trigonal ordered Mg₀.₅Cd₀.₂₅Hg₀.₂₅Te(112̄0) (space group P3m1, no. 156) (9.2 Å thick layer) was studied in HSE06, where its valence band maximum below the vacuum level equals 5.92 eV.
orthorhombic BaAu₂SnS₄(010) (space group I222, no. 23) (3.8 Å thick layer) was studied in MS0, where its valence band maximum below the vacuum level equals 5.94 eV.